Calculated properties

When the neutral C interstitial in GdAuCu$_{4}$ (space group F$\bar{4}$3m) (24-atom host supercell) is calculated with HSE06 hybrid DFT, the density of electronic states g(E) within roughly 0.4 eV on either side of the Fermi level is 0.306 states/eV per atom, the spin polarisation near the Fermi level is -8.52 %, the M$_{tot}$ per cell is 28.99 μ_B and the maximum local spin moment is 7.095 μ_B. When Rh$_{5}$Pt (space group P4/mmm) is calculated with optB86b-vdW, the density of electronic states g(E) within roughly 0.2 eV on either side of the Fermi level is 1.441 states/eV per atom. We ran WC on a TiMoAl$_{2}$(010) slab (space group Imm2) (film thickness 12.6 Å) and found that its work function φ is 4.03 eV. We ran DFT (PBEsol) on a neutral Cu vacancy (6-fold site) in MgCu$_{2}$O$_{4}$ (space group Imma) (28-atom host supercell) and found that its density of electronic states g(E) within roughly 0.4 eV on either side of the Fermi level is 0.695 states/eV per atom, its spin polarisation near the Fermi level is -28.24 %, its M$_{tot}$ per cell is 6.129 μ_B and its maximum local spin moment is 0.626 μ_B. We ran r2SCAN meta-GGA on SrCa$_{5}$Zn$_{4}$Ga$_{2}$ (space group P3m1) and found that its E$_{form}$ is -0.30 eV atom⁻¹. We ran BEEF-vdW on a substitutional Pd impurity at the Co site in CoAg$_{4}$Al$_{3}$ (space group Pmm2) (1 out of 4) (remark: doubtful: it includes the strain energy of another functional's geometry) and found that its substitution energy E$_{sub}$ is -1.25 eV. When a Cs$_{2}$SnCl$_{3}$Br(100) slab (space group I4mm) (film thickness 13.7 Å) is calculated with mBEEF, the E$_{vac}$ − E$_{CBM}$ is 2.56 eV. We ran rMS-RPBEl on a substitutional Hf impurity at the Sc site in CaScZn$_{4}$ (space group F$\bar{4}$3m) (1 out of 4) and found that its substitution energy E$_{sub}$ is 0.98 eV. When the (100) Zn₃SSeTe surface (space group #44) (film thickness 4.0 Å) is calculated with HSE06 hybrid DFT, the E$_{vac}$ − E$_{CBM}$ is 2.91 eV. We ran DFT (PBEsol) on a (101) film of Fe3Pt2Pd (about 10 Å thick ({301} on the underlying tetragonal axes)) and found that its density of electronic states g(E) within roughly 0.2 eV on either side of the Fermi level is 0.847 states/eV per atom, its spin polarisation near the Fermi level is -58.44 % and its maximum local spin moment is 3.072 μ_B. We ran r2SCAN meta-GGA on a neutral Ga vacancy (site 2 of 3) in Ga$_{3}$AlN$_{4}$ (space group R3m) (32-atom host supercell) and found that its M$_{tot}$ per cell is 3 μ_B and its maximum local spin moment is 0.652 μ_B. When HfNiGe (space group Pnma) is calculated with DFT (PBEsol), the volume per atom is 14.9 Å³/atom. When Ni$_{3}$AgCu$_{2}$Al$_{8}$ (space group Pm) is calculated with HSE06 hybrid DFT, the volume per atom is 13.8 Å³/atom. We ran r2SCAN meta-GGA on a substitutional Ta impurity at the Ti site in HfTiMoSi$_{6}$ (space group P2) (1 out of 4) and found that its density of electronic states g(E) within roughly 0.4 eV on either side of the Fermi level is 0.265 states/eV per atom. We ran DFT (PBEsol) on a neutral Ti-on-Ni antisite defect (site 4 of 4) in TiNi$_{9}$Sb$_{2}$ (space group P4/mmm) (pure-element reservoirs, 48-atom supercell) and found that its ΔE$_{f}$ is 0.35 eV. We ran HSE06 hybrid DFT on a substitutional P impurity at the S site in In$_{2}$S$_{2}$Se (space group I4$_{1}$md) (1 out of 16) and found that its cell length a is 7.446 Å, its lattice parameter c is 11.56 Å, its ⟨d⟩ from the doped site to its 3 NNs is 2.533 Å and its relative change in volume per atom is 1.025 %. We ran r²SCAN+SOC on a neutral Au vacancy (site 2 of 4) in Au$_{8}$Cu$_{4}$Bi (space group C2/m) (pure-element reservoirs, 26-atom supercell) (remark: doubtful: it includes the strain energy of another functional's geometry) and found that its ΔE$_{f}$ is 0.47 eV. When a substitutional Mg impurity at the Li site in LiScTi$_{2}$O$_{6}$ (space group Pmc2$_{1}$) (1 out of 4) is calculated with r2SCAN meta-GGA, the cell length a is 7.487 Å, the b-axis lattice constant is 5.105 Å, the lattice parameter c is 5.361 Å, the ⟨d⟩ from the doped site to its 4 NNs is 1.980 Å and the relative change in volume per atom is 0.942 %. We ran PET-OMat-S (machine-learned potential) on a neutral Mg interstitial in Mg2Cd5ZnS8 (space group Cm) (32-atom cell, from the pure elements) and found that its ΔE$_{f}$ is 1.56 eV. We ran r2SCAN meta-GGA on a neutral S interstitial in Pb₆SSeTe₄ (space group #1) (36-atom simulation cell) and found that its computed largest spacing between adjacent energy levels near the Fermi level is 0.825 eV and its computed occupied-unoccupied gap is 0.825 eV. We ran DFT (PBEsol) on the (100) surface of La2NTe (space group P4/nmm) (9.4 Å film) and found that its computed E$_{gap}$ is 0.00 eV. We ran vdW-DF3-opt1 on the neutral I self-interstitial in hafnium triiodide (HfI$_{3}$) (space group P$\bar{3}$1m) (24-atom host supercell) and found that its computed occupied-unoccupied gap is 0.000 eV. We ran PET-OMat-S (machine-learned potential) on a substitutional Cu impurity at the Ir site in Zr$_{3}$Ir (space group C2) (1 out of 8) and found that its substitution energy E$_{sub}$ is 1.94 eV. We ran HSE06 hybrid DFT on a substitutional Nb impurity at the Ta site (site 1 of 2) in TaWMoP$_{3}$ (space group P$\bar{6}$m2) (1 out of 6) and found that its density of electronic states g(E) within roughly 0.4 eV on either side of the Fermi level is 0.355 states/eV per atom.